Relaxed structures from a DFT study of Ag at the coincidence interface of Mo(110) with O-terminated α-quartz SiO2(0001)

They can include metastable forms and reference structures, such as a clean host or a free molecule. Learned potentials proposed many of the starting structures, and made any amorphous part.

A periodic cell (AgMo100O72Si30), relaxed in r2SCAN with the first 35 atoms held:
203
Lattice="-5.4572 7.7176 0 -11.8239 -5.1451 0 0.0711 -0.8247 23.7967" pbc="T T T"
Mo -11.497 -1.322 0.016
Mo -6.066 6.372 0.036
Mo -10.755 -3.882 0.142
Mo -14.227 -1.244 0.085
Mo -3.311 -1.147 0.101
Mo -9.755 1.146 0.109
Mo -10.728 4.047 0.104
Mo -8.928 -1.288 0.152
Mo -15.163 1.236 0.177
Mo -4.249 1.394 0.173
Mo -5.194 3.97 0.153
Si -12.531 -2.792 21.05
Si -7.523 -2.19 21.165
Si -2.848 -1.933 21.163
Si -14.877 1.474 21.179
Si -10.098 1.715 21.177
Si -5.642 1.717 21.191
O -11.284 -2.181 21.86
O -13.486 1.748 22.001
O -7.02 1.66 22.048
O -8.462 -3.113 22.134
O -4.182 -2.129 22.053
O -1.855 1.932 22.136
O -6.837 -1.115 22.19
O -10.925 0.724 22.181
O -9.459 2.805 22.216
O -1.784 -1.354 22.317
O -4.506 1.902 22.337
O -16.039 1.476 22.351
Mo -13.236 3.101 23.634
Mo -7.103 0.399 23.694
Mo -1.542 0.508 23.728
Mo -12.432 0.595 23.664
Mo -7.851 2.904 23.659
Mo -5.852 -2.061 23.792
Mo -11.586 2.617 2.147
Mo -11.581 -5.106 2.208
Mo -9.726 -2.566 2.228
Mo -13.322 0.013 2.231
Mo -10.666 0.044 2.247
Mo -5.206 0.038 2.206
Mo -14.249 2.585 2.201
Mo -8.798 2.592 2.157
Mo -6.124 2.614 2.208
Mo -3.339 2.594 2.227
Mo -9.717 5.156 2.214
Mo -7.02 5.18 2.208
Mo -12.468 -2.545 2.252
Mo -7.021 -2.513 2.254
Mo -7.893 -0.006 2.252
Mo -2.431 0.027 2.284
Mo -4.256 5.174 2.261
Mo -9.746 1.318 4.444
Mo -7.011 1.311 4.449
Mo -10.627 3.877 4.445
Mo -10.634 -3.842 4.471
Mo -14.273 -1.261 4.467
Mo -11.547 -1.278 4.487
Mo -6.082 -1.275 4.456
Mo -3.369 -1.255 4.456
Mo -8.838 -1.245 4.466
Mo -15.181 1.312 4.458
Mo -12.45 1.316 4.467
Mo -4.278 1.308 4.473
Mo -1.544 1.313 4.463
Mo -13.358 3.882 4.451
Mo -7.925 3.879 4.453
Mo -5.187 3.871 4.462
Mo -6.089 6.439 4.475
Mo -11.553 -5.105 6.675
Mo -9.725 -2.557 6.704
Mo -7.015 -2.55 6.665
Mo -12.452 -2.545 6.696
Mo -13.362 0.011 6.683
Mo -10.642 0.03 6.701
Mo -7.925 0.023 6.684
Mo -5.186 0.026 6.677
Mo -2.447 0.017 6.694
Mo -14.282 2.598 6.684
Mo -11.562 2.596 6.694
Mo -8.828 2.594 6.688
Mo -6.102 2.599 6.677
Mo -3.355 2.593 6.69
Mo -9.73 5.158 6.686
Mo -7.003 5.167 6.683
Mo -4.264 5.161 6.684
Mo -10.627 -3.834 8.917
Mo -14.284 -1.277 8.929
Mo -6.089 -1.288 8.894
Mo -3.372 -1.263 8.923
Mo -8.862 -1.237 8.894
Mo -15.198 1.313 8.862
Mo -12.474 1.29 8.869
Mo -7.025 1.313 8.899
Mo -4.235 1.281 8.895
Mo -10.626 3.908 8.902
Mo -5.166 3.888 8.921
Mo -6.087 6.446 8.864
Mo -11.554 -1.282 9.034
Mo -9.779 1.318 8.991
Mo -1.521 1.312 9.013
Mo -13.377 3.867 8.977
Mo -7.926 3.868 8.96
Mo -7 5.29 10.936
Mo -11.484 -5.153 11.03
Mo -7.883 -0.034 10.983
Mo -5.218 0.038 10.952
Mo -13.447 0.096 10.985
Mo -5.968 2.438 11.032
Mo -7.129 -2.389 11.077
Ag -11.391 2.49 11.082
Mo -4.278 5.188 11.112
Mo -9.671 -2.507 11.215
Mo -10.732 -0.221 11.218
Mo -2.296 0.065 11.164
Mo -14.268 2.532 11.158
Mo -3.495 2.521 11.204
Mo -9.694 5.013 11.207
Mo -8.645 2.799 11.306
O -10.265 -4.113 12.505
O -14.695 -0.965 12.502
O -4.202 -0.851 12.542
O -8.96 0.798 12.569
O -5.787 5.015 12.649
O -5.954 -2.944 12.704
O -12.388 -0.025 12.757
O -0.67 0.067 12.823
O -2.975 1.352 12.832
O -13.015 2.682 12.81
O -7.139 2.777 12.78
O -10.116 -1.426 12.948
Si -13.533 -0.734 13.676
Si -3.707 0.189 13.707
Si -12.066 3.638 13.699
Si -6.433 3.945 13.674
Si -11.22 -4.722 13.758
Si -9.279 -0.285 13.765
O -13.002 -2.114 14.272
O -15.79 1.767 14.29
O -7.954 -0.869 14.489
O -10.843 2.869 14.455
O -5.259 3.264 14.544
O -4.923 0.685 14.638
O -2.65 -0.541 14.672
O -7.503 4.614 14.665
O -7.538 -3.424 14.852
O -10.197 0.374 14.908
O -14.117 0.019 14.974
O -11.554 -3.945 15.131
Si -5.395 1.965 15.494
Si -7.773 -2.03 15.615
Si -15.187 1.052 15.598
Si -10.552 1.778 15.614
Si -8.048 5.833 15.554
Si -12.524 -2.763 15.662
O -6.91 1.738 15.972
O -4.055 -2.312 16.056
O -4.595 5.511 16.395
O -9.106 -2.131 16.495
O -11.853 1.548 16.51
O -1.952 1.863 16.54
O -11.688 -1.768 16.62
O -6.537 -1.723 16.587
O -9.354 2.22 16.601
O -14.406 1.986 16.667
O -4.522 2.246 16.802
O -7.105 6.156 16.813
Si -5.095 -1.976 17.236
Si -7.902 1.915 17.229
Si -10.338 -1.906 17.498
Si -13.045 1.839 17.537
Si -5.656 6.041 17.498
Si -3.117 2.342 17.561
O -4.665 -0.605 17.961
O -11.545 -5.401 18.054
O -14.732 -1.297 18.085
O -7.839 0.56 18.117
O -7.486 3.156 18.174
O -12.777 3.216 18.346
O -10.529 4.52 18.295
O -10.14 -0.568 18.388
O -10.407 -3.142 18.512
O -13.11 0.634 18.607
O -5.775 5.054 18.757
O -3.208 1.387 18.852
Si -10.948 -4.468 19.217
Si -8.796 -0.167 19.205
Si -13.916 -0.584 19.284
Si -4.062 0.09 19.276
Si -11.519 3.676 19.258
Si -6.694 3.892 19.371
O -8.193 -1.507 19.864
O -10.858 2.364 19.912
O -12.971 -1.684 19.959
O -2.992 -0.863 19.991
O -15.186 2.574 20.041
O -5.666 2.935 20.146
O -12.135 -4.143 20.255
O -5.278 0.416 20.297
O -14.87 0.028 20.444
O -8.984 0.827 20.441
O -6.405 -3.136 20.525
O -7.747 4.441 20.469

A periodic cell (AgMo101O72Si30), relaxed in r2SCAN with the first 35 atoms held:
204
Lattice="-5.4572 7.7176 0 -11.8239 -5.1451 0 0.0711 -0.8247 23.7967" pbc="T T T"
Mo -11.497 -1.322 0.016
Mo -6.066 6.372 0.036
Mo -10.755 -3.882 0.142
Mo -14.227 -1.244 0.085
Mo -3.311 -1.147 0.101
Mo -9.755 1.146 0.109
Mo -10.728 4.047 0.104
Mo -8.928 -1.288 0.152
Mo -15.163 1.236 0.177
Mo -4.249 1.394 0.173
Mo -5.194 3.97 0.153
Si -12.531 -2.792 21.05
Si -7.523 -2.19 21.165
Si -2.848 -1.933 21.163
Si -14.877 1.474 21.179
Si -10.098 1.715 21.177
Si -5.642 1.717 21.191
O -11.284 -2.181 21.86
O -13.486 1.748 22.001
O -7.02 1.66 22.048
O -8.462 -3.113 22.134
O -4.182 -2.129 22.053
O -1.855 1.932 22.136
O -6.837 -1.115 22.19
O -10.925 0.724 22.181
O -9.459 2.805 22.216
O -1.784 -1.354 22.317
O -4.506 1.902 22.337
O -16.039 1.476 22.351
Mo -13.236 3.101 23.634
Mo -7.103 0.399 23.694
Mo -1.542 0.508 23.728
Mo -12.432 0.595 23.664
Mo -7.851 2.904 23.659
Mo -5.852 -2.061 23.792
Mo -11.586 2.621 2.142
Mo -11.582 -5.105 2.206
Mo -9.724 -2.565 2.224
Mo -7.02 -2.51 2.249
Mo -13.321 0.016 2.226
Mo -10.666 0.046 2.242
Mo -7.89 -0.004 2.247
Mo -5.203 0.038 2.207
Mo -14.249 2.587 2.198
Mo -8.795 2.593 2.155
Mo -6.12 2.616 2.204
Mo -3.339 2.595 2.223
Mo -9.715 5.158 2.214
Mo -7.019 5.181 2.209
Mo -12.469 -2.542 2.254
Mo -2.428 0.029 2.281
Mo -4.253 5.176 2.262
Mo -6.082 -1.272 4.449
Mo -9.742 1.322 4.436
Mo -7.007 1.313 4.449
Mo -13.355 3.885 4.448
Mo -10.623 3.879 4.433
Mo -7.916 3.881 4.445
Mo -10.631 -3.837 4.469
Mo -14.27 -1.252 4.477
Mo -11.544 -1.276 4.474
Mo -3.368 -1.255 4.459
Mo -8.835 -1.243 4.462
Mo -15.183 1.318 4.454
Mo -12.449 1.321 4.456
Mo -4.273 1.312 4.469
Mo -1.543 1.315 4.459
Mo -5.184 3.875 4.46
Mo -6.085 6.443 4.472
Mo -11.546 -5.102 6.676
Mo -9.727 -2.552 6.686
Mo -12.452 -2.541 6.691
Mo -7.003 -2.546 6.669
Mo -13.363 0.014 6.677
Mo -10.65 0.03 6.688
Mo -7.911 0.021 6.666
Mo -5.18 0.033 6.674
Mo -2.432 0.026 6.686
Mo -14.277 2.6 6.682
Mo -11.556 2.602 6.679
Mo -8.819 2.603 6.679
Mo -6.093 2.602 6.68
Mo -3.356 2.602 6.684
Mo -9.73 5.166 6.683
Mo -6.994 5.171 6.676
Mo -4.264 5.167 6.692
Mo -10.623 -3.812 8.917
Mo -14.286 -1.273 8.933
Mo -6.085 -1.274 8.91
Mo -3.359 -1.271 8.894
Mo -8.882 -1.242 8.888
Mo -15.183 1.314 8.89
Mo -12.461 1.313 8.873
Mo -9.729 1.322 8.903
Mo -7.012 1.323 8.908
Mo -4.207 1.293 8.874
Mo -13.375 3.878 8.943
Mo -10.63 3.882 8.932
Mo -7.925 3.89 8.942
Mo -5.174 3.899 8.934
Mo -6.082 6.459 8.869
Mo -11.579 -1.264 8.996
Mo -1.511 1.329 8.982
Mo -8.005 0.007 10.93
Mo -5.086 0.029 10.903
Mo -11.536 2.483 10.934
Mo -7.012 5.311 10.929
Mo -11.475 -5.128 11.014
Mo -13.436 0.086 11.041
Mo -7.135 -2.361 11.116
Mo -5.963 2.401 11.078
Mo -14.247 2.591 11.124
Mo -4.296 5.191 11.12
Mo -9.582 -2.469 11.228
Mo -10.816 0.003 11.194
Mo -2.26 0.069 11.152
Mo -3.531 2.536 11.212
Mo -8.812 2.802 11.268
Mo -9.776 4.953 11.28
O -10.191 -4.117 12.501
O -14.708 -0.952 12.506
O -3.949 -0.852 12.518
O -9.116 0.81 12.591
O -12.718 2.758 12.684
O -7.227 2.844 12.745
O -5.82 5.058 12.676
O -5.875 -2.764 12.836
O -0.623 0.113 12.829
O -2.905 1.409 12.848
O -10.246 -1.432 12.909
O -12.451 0.025 12.856
Ag -6.515 -0.007 13.181
Si -11.162 -4.696 13.749
Si -13.582 -0.74 13.723
Si -3.539 0.204 13.711
Si -11.957 3.736 13.727
Si -6.466 3.957 13.662
Si -9.481 -0.29 13.76
O -13.04 -2.123 14.306
O -15.744 1.792 14.306
O -5.276 3.215 14.474
O -8.167 -0.86 14.578
O -10.789 2.98 14.562
O -2.522 -0.527 14.715
O -4.793 0.655 14.673
O -7.479 4.597 14.735
O -7.598 -3.422 14.788
O -10.371 0.397 14.904
O -14.183 -0.034 15.04
O -11.491 -3.9 15.118
Si -5.33 1.968 15.484
Si -7.851 -2.078 15.633
Si -15.215 1.051 15.631
Si -8.028 5.837 15.591
Si -12.498 -2.762 15.671
Si -10.559 1.812 15.657
O -4.074 -2.255 16.018
O -6.828 1.659 15.976
O -4.658 5.537 16.39
O -6.555 -1.716 16.503
O -9.118 -2.25 16.576
O -11.677 -1.744 16.622
O -11.844 1.654 16.583
O -1.888 1.831 16.588
O -9.283 2.148 16.583
O -14.426 1.968 16.71
O -4.452 2.303 16.761
O -7.161 6.133 16.908
Si -5.127 -1.969 17.201
Si -7.836 1.877 17.227
Si -10.36 -1.908 17.541
Si -5.682 6.055 17.533
Si -13.068 1.862 17.588
Si -3.072 2.343 17.57
O -4.719 -0.612 17.964
O -11.564 -5.376 18.055
O -14.707 -1.293 18.088
O -7.783 0.539 18.137
O -7.425 3.146 18.141
O -10.58 4.496 18.224
O -10.114 -0.541 18.366
O -12.84 3.235 18.414
O -10.476 -3.104 18.591
O -13.09 0.636 18.632
O -3.234 1.376 18.842
O -5.751 5.069 18.795
Si -10.977 -4.471 19.244
Si -8.779 -0.164 19.208
Si -13.904 -0.582 19.296
Si -4.085 0.078 19.273
Si -11.532 3.685 19.26
Si -6.682 3.893 19.372
O -12.96 -1.695 19.948
O -8.211 -1.514 19.869
O -10.857 2.38 19.912
O -3.009 -0.874 19.979
O -15.201 2.563 20.034
O -5.66 2.934 20.147
O -12.162 -4.171 20.287
O -5.291 0.413 20.297
O -8.98 0.841 20.429
O -7.758 4.439 20.448
O -6.376 -3.096 20.513
O -14.863 0.023 20.451

A periodic cell (AgMo100O72Si30), relaxed in r2SCAN with the first 35 atoms held:
203
Lattice="-5.4572 7.7176 0 -11.8239 -5.1451 0 0.0711 -0.8247 23.7967" pbc="T T T"
Mo -11.497 -1.322 0.016
Mo -6.066 6.372 0.036
Mo -10.755 -3.882 0.142
Mo -14.227 -1.244 0.085
Mo -3.311 -1.147 0.101
Mo -9.755 1.146 0.109
Mo -10.728 4.047 0.104
Mo -8.928 -1.288 0.152
Mo -15.163 1.236 0.177
Mo -4.249 1.394 0.173
Mo -5.194 3.97 0.153
Si -12.531 -2.792 21.05
Si -7.523 -2.19 21.165
Si -2.848 -1.933 21.163
Si -14.877 1.474 21.179
Si -10.098 1.715 21.177
Si -5.642 1.717 21.191
O -11.284 -2.181 21.86
O -13.486 1.748 22.001
O -7.02 1.66 22.048
O -8.462 -3.113 22.134
O -4.182 -2.129 22.053
O -1.855 1.932 22.136
O -6.837 -1.115 22.19
O -10.925 0.724 22.181
O -9.459 2.805 22.216
O -1.784 -1.354 22.317
O -4.506 1.902 22.337
O -16.039 1.476 22.351
Mo -13.236 3.101 23.634
Mo -7.103 0.399 23.694
Mo -1.542 0.508 23.728
Mo -12.432 0.595 23.664
Mo -7.851 2.904 23.659
Mo -5.852 -2.061 23.792
Mo -11.595 2.611 2.145
Mo -11.589 -5.113 2.213
Mo -9.733 -2.576 2.228
Mo -7.032 -2.521 2.25
Mo -13.331 0.005 2.232
Mo -10.676 0.033 2.244
Mo -7.9 -0.015 2.248
Mo -5.212 0.028 2.205
Mo -14.257 2.578 2.201
Mo -8.804 2.58 2.151
Mo -6.128 2.608 2.205
Mo -3.344 2.584 2.228
Mo -9.722 5.151 2.215
Mo -7.028 5.173 2.207
Mo -12.476 -2.551 2.251
Mo -2.434 0.019 2.282
Mo -4.26 5.167 2.264
Mo -6.099 -1.293 4.448
Mo -9.758 1.302 4.44
Mo -7.025 1.298 4.448
Mo -10.643 3.856 4.428
Mo -7.931 3.867 4.446
Mo -10.649 -3.852 4.473
Mo -14.283 -1.271 4.486
Mo -11.558 -1.291 4.48
Mo -8.851 -1.265 4.466
Mo -3.384 -1.273 4.46
Mo -15.197 1.297 4.469
Mo -12.47 1.301 4.462
Mo -4.288 1.294 4.469
Mo -1.556 1.292 4.475
Mo -13.376 3.865 4.457
Mo -5.2 3.858 4.454
Mo -6.099 6.427 4.476
Mo -11.559 -5.156 6.694
Mo -12.474 -2.577 6.711
Mo -9.758 -2.584 6.71
Mo -7.02 -2.582 6.663
Mo -13.39 -0.015 6.692
Mo -10.68 0 6.702
Mo -7.94 -0.019 6.666
Mo -5.201 0.009 6.674
Mo -2.457 0.004 6.699
Mo -14.313 2.575 6.695
Mo -11.58 2.567 6.687
Mo -8.857 2.573 6.675
Mo -6.114 2.567 6.667
Mo -3.398 2.581 6.682
Mo -9.756 5.136 6.67
Mo -7.02 5.139 6.673
Mo -4.299 5.142 6.707
Mo -1.523 1.34 8.847
Mo -3.415 -1.369 8.905
Mo -8.881 -1.263 8.898
Mo -6.109 -1.334 8.883
Mo -4.258 1.242 8.902
Mo -15.2 1.256 8.905
Mo -12.506 1.295 8.912
Mo -9.758 1.262 8.92
Mo -7.054 1.299 8.871
Mo -10.66 3.824 8.936
Mo -7.979 3.827 8.915
Mo -5.214 3.868 8.916
Mo -6.147 6.431 8.934
Mo -10.639 -3.854 8.989
Mo -14.31 -1.304 8.956
Mo -13.414 3.841 8.957
Mo -11.577 -1.28 9.055
Mo -11.469 -5.235 10.975
Mo -7.116 -2.483 11.033
Mo -7.829 -0.007 10.991
Mo -5.344 -0.028 10.974
Ag -2.4 0.001 11.046
Mo -11.534 2.442 11.015
Mo -6.03 2.486 10.981
Mo -13.498 0.058 11.063
Mo -7.116 4.994 11.06
Mo -10.893 -0.073 11.23
Mo -8.965 2.47 11.202
Mo -9.714 5.14 11.195
Mo -4.343 5.137 11.155
Mo -9.551 -2.53 11.296
Mo -3.637 2.53 11.257
Mo -14.28 2.603 11.266
O -14.727 -0.974 12.536
O -7.264 3.284 12.5
O -4.401 -0.888 12.601
O -8.597 0.916 12.721
O -11.382 4.682 12.664
O -12.068 -4.749 12.767
O -10.055 -1.212 12.83
O -12.422 -0.143 12.817
O -12.726 2.526 12.791
O -5.763 5.265 12.777
O -9.677 -3.849 12.888
O -3.124 1.407 12.87
Si -13.571 -0.839 13.734
Si -3.736 0.152 13.677
Si -11.945 3.588 13.742
Si -6.41 4.083 13.676
Si -10.852 -4.544 13.805
Si -9.15 -0.215 13.759
O -13.025 -2.221 14.31
O -15.613 1.808 14.311
O -5.319 3.115 14.341
O -7.917 -0.974 14.474
O -2.59 -0.61 14.528
O -10.696 2.915 14.533
O -4.885 0.58 14.735
O -7.414 4.582 14.816
O -7.474 -3.515 14.863
O -10.079 0.404 14.915
O -14.154 -0.108 15.044
O -11.367 -3.89 15.205
Si -5.365 1.932 15.45
Si -7.755 -2.116 15.613
Si -15.159 1.016 15.626
Si -8.019 5.874 15.562
Si -12.451 -2.799 15.697
Si -10.467 1.776 15.662
O -4.035 -2.26 16.047
O -6.858 1.728 15.999
O -4.645 5.541 16.354
O -9.095 -2.208 16.48
O -11.811 1.527 16.49
O -6.539 -1.78 16.602
O -11.666 -1.725 16.623
O -1.849 1.804 16.615
O -14.369 1.903 16.724
O -9.305 2.197 16.694
O -4.422 2.359 16.669
O -7.122 6.273 16.837
Si -5.081 -1.97 17.234
Si -7.83 1.914 17.269
Si -10.31 -1.897 17.487
Si -12.983 1.808 17.549
Si -3.07 2.358 17.53
Si -5.661 6.093 17.493
O -11.493 -5.369 18.045
O -4.687 -0.588 17.957
O -14.678 -1.278 18.057
O -7.743 0.573 18.174
O -7.417 3.179 18.174
O -10.065 -0.536 18.329
O -12.729 3.21 18.32
O -10.486 4.533 18.303
O -10.406 -3.095 18.548
O -13.022 0.625 18.645
O -3.266 1.418 18.825
O -5.767 5.104 18.757
Si -10.928 -4.443 19.227
Si -8.757 -0.158 19.206
Si -13.887 -0.575 19.278
Si -4.075 0.101 19.27
Si -11.491 3.687 19.251
Si -6.656 3.922 19.381
O -8.195 -1.511 19.868
O -10.841 2.374 19.911
O -12.973 -1.689 19.966
O -3.005 -0.849 19.996
O -15.173 2.597 20.057
O -5.643 2.96 20.168
O -12.133 -4.144 20.256
O -5.29 0.42 20.294
O -14.864 0.042 20.418
O -8.986 0.821 20.447
O -6.404 -3.131 20.517
O -7.734 4.451 20.465

A periodic cell (AgMo100O72Si30), relaxed in r2SCAN with the first 35 atoms held:
203
Lattice="-5.4572 7.7176 0 -11.8239 -5.1451 0 0.0711 -0.8247 23.7967" pbc="T T T"
Mo -11.497 -1.322 0.016
Mo -6.066 6.372 0.036
Mo -10.755 -3.882 0.142
Mo -14.227 -1.244 0.085
Mo -3.311 -1.147 0.101
Mo -9.755 1.146 0.109
Mo -10.728 4.047 0.104
Mo -8.928 -1.288 0.152
Mo -15.163 1.236 0.177
Mo -4.249 1.394 0.173
Mo -5.194 3.97 0.153
Si -12.531 -2.792 21.05
Si -7.523 -2.19 21.165
Si -2.848 -1.933 21.163
Si -14.877 1.474 21.179
Si -10.098 1.715 21.177
Si -5.642 1.717 21.191
O -11.284 -2.181 21.86
O -13.486 1.748 22.001
O -7.02 1.66 22.048
O -8.462 -3.113 22.134
O -4.182 -2.129 22.053
O -1.855 1.932 22.136
O -6.837 -1.115 22.19
O -10.925 0.724 22.181
O -9.459 2.805 22.216
O -1.784 -1.354 22.317
O -4.506 1.902 22.337
O -16.039 1.476 22.351
Mo -13.236 3.101 23.634
Mo -7.103 0.399 23.694
Mo -1.542 0.508 23.728
Mo -12.432 0.595 23.664
Mo -7.851 2.904 23.659
Mo -5.852 -2.061 23.792
Mo -11.585 2.62 2.146
Mo -11.581 -5.102 2.211
Mo -9.724 -2.565 2.225
Mo -7.018 -2.508 2.249
Mo -13.322 0.015 2.227
Mo -10.665 0.044 2.245
Mo -7.891 -0.001 2.249
Mo -5.2 0.038 2.208
Mo -14.247 2.589 2.195
Mo -8.792 2.595 2.155
Mo -6.118 2.619 2.204
Mo -3.337 2.594 2.226
Mo -9.713 5.158 2.214
Mo -7.017 5.186 2.208
Mo -12.467 -2.541 2.256
Mo -2.427 0.03 2.28
Mo -4.252 5.176 2.262
Mo -6.076 -1.271 4.447
Mo -9.741 1.318 4.446
Mo -10.621 3.88 4.435
Mo -7.916 3.88 4.448
Mo -10.629 -3.837 4.469
Mo -14.266 -1.25 4.481
Mo -11.543 -1.276 4.477
Mo -3.365 -1.251 4.463
Mo -8.829 -1.247 4.464
Mo -15.178 1.318 4.46
Mo -12.449 1.322 4.453
Mo -7.006 1.31 4.451
Mo -4.269 1.317 4.472
Mo -1.544 1.318 4.461
Mo -13.36 3.89 4.455
Mo -5.185 3.876 4.459
Mo -6.086 6.448 4.473
Mo -11.543 -5.092 6.679
Mo -6.99 -2.554 6.668
Mo -12.446 -2.531 6.705
Mo -9.727 -2.532 6.716
Mo -13.351 0.016 6.687
Mo -10.641 0.036 6.678
Mo -7.898 0.02 6.668
Mo -5.178 0.035 6.679
Mo -2.43 0.036 6.696
Mo -14.273 2.599 6.664
Mo -11.549 2.606 6.678
Mo -8.818 2.611 6.677
Mo -6.09 2.61 6.677
Mo -3.358 2.608 6.692
Mo -9.721 5.17 6.682
Mo -6.992 5.176 6.684
Mo -4.27 5.183 6.681
Mo -10.566 -3.871 8.905
Mo -6.07 -1.278 8.902
Mo -14.35 -1.246 8.917
Mo -8.813 -1.242 8.897
Mo -3.357 -1.247 8.915
Mo -15.185 1.319 8.877
Mo -12.484 1.337 8.861
Mo -9.727 1.3 8.912
Mo -7.008 1.347 8.891
Mo -4.215 1.283 8.886
Mo -13.362 3.879 8.939
Mo -10.612 3.875 8.936
Mo -7.927 3.892 8.946
Mo -5.171 3.906 8.938
Mo -6.086 6.466 8.868
Mo -1.513 1.359 9.012
Ag -11.609 -1.357 9.273
Mo -5.19 0.046 10.946
Mo -6.999 5.328 10.932
Mo -11.484 -5.117 11.011
Mo -7.857 0.002 10.966
Mo -13.437 0.107 11.047
Mo -5.961 2.44 11.034
Mo -11.535 2.487 10.971
Mo -7.115 -2.394 11.114
Mo -4.271 5.228 11.13
Mo -9.525 -2.477 11.24
Mo -2.267 0.1 11.173
Mo -3.504 2.547 11.204
Mo -14.225 2.578 11.167
Mo -10.597 0.303 11.262
Mo -8.777 2.759 11.312
Mo -9.749 4.947 11.281
O -10.209 -4.132 12.506
O -14.717 -0.973 12.508
O -4.107 -0.835 12.496
O -8.923 0.771 12.629
O -12.741 2.73 12.719
O -7.184 2.866 12.71
O -5.794 5.072 12.662
O -5.875 -2.826 12.8
O -12.438 -0.029 12.83
O -0.645 0.114 12.822
O -2.961 1.379 12.83
O -10.119 -1.44 12.918
Si -13.576 -0.766 13.715
Si -3.683 0.203 13.694
Si -11.924 3.691 13.741
Si -6.454 3.982 13.655
Si -11.18 -4.713 13.751
Si -9.294 -0.349 13.786
O -13.048 -2.153 14.299
O -15.768 1.763 14.293
O -7.972 -0.929 14.515
O -10.731 2.901 14.509
O -5.291 3.253 14.498
O -4.937 0.678 14.587
O -2.644 -0.518 14.687
O -7.508 4.635 14.675
O -7.501 -3.48 14.859
O -10.197 0.352 14.92
O -14.183 -0.049 15.023
O -11.509 -3.932 15.125
Si -5.389 1.958 15.457
Si -7.776 -2.091 15.631
Si -15.215 1.035 15.618
Si -10.52 1.757 15.639
Si -8.06 5.851 15.565
Si -12.504 -2.779 15.673
O -4.074 -2.298 16.044
O -6.888 1.725 15.978
O -4.647 5.523 16.396
O -9.11 -2.224 16.502
O -11.86 1.562 16.485
O -11.671 -1.758 16.608
O -6.554 -1.756 16.611
O -1.892 1.825 16.594
O -14.418 1.96 16.683
O -9.335 2.162 16.655
O -4.466 2.241 16.728
O -7.144 6.164 16.847
Si -5.101 -1.988 17.242
Si -7.863 1.899 17.249
Si -10.331 -1.914 17.498
Si -13.043 1.828 17.532
Si -5.685 6.061 17.515
Si -3.097 2.332 17.552
O -4.68 -0.615 17.968
O -11.555 -5.379 18.05
O -14.73 -1.302 18.077
O -7.773 0.555 18.15
O -7.453 3.162 18.167
O -10.095 -0.554 18.343
O -12.777 3.207 18.341
O -10.518 4.5 18.291
O -10.434 -3.117 18.549
O -13.089 0.618 18.597
O -3.24 1.391 18.849
O -5.781 5.083 18.783
Si -10.957 -4.464 19.227
Si -8.775 -0.165 19.202
Si -13.912 -0.588 19.276
Si -4.074 0.085 19.278
Si -11.52 3.669 19.255
Si -6.687 3.899 19.379
O -8.204 -1.511 19.87
O -10.869 2.36 19.918
O -12.972 -1.693 19.953
O -2.996 -0.863 19.99
O -15.191 2.573 20.039
O -5.66 2.94 20.15
O -12.143 -4.155 20.271
O -5.286 0.412 20.302
O -14.862 0.032 20.435
O -8.987 0.831 20.432
O -6.405 -3.129 20.514
O -7.753 4.437 20.47
